Calculated properties

Calculations on Sc<sub>C</sub> in cubic diamond (carbon) (charge +1, no free-carrier scattering, 1e20 defects/cm³) with HSE06 (partly with r2SCAN force constants) + T-matrix and Boltzmann transport (remark: the same calculation in r2SCAN missed its lab check on dopants that give free carriers; rough, as its electronic state depends on the k-points) yield a mean phonon-defect scattering rate from the force-constant change alone (4 THz) of 0.91 ns⁻¹, a mean phonon-defect scattering rate from the force-constant change alone (6 THz) of 7.9 ns⁻¹, a mean phonon-defect scattering rate from the force-constant change alone (8 THz) of 60 ns⁻¹, a mean phonon-defect scattering rate from the force-constant change alone (12 THz) of 170 ns⁻¹, a mean phonon-defect scattering rate from the force-constant change alone (16 THz) of 200 ns⁻¹ and a mean phonon-defect scattering rate from the force-constant change alone (24 THz) of 140 ns⁻¹.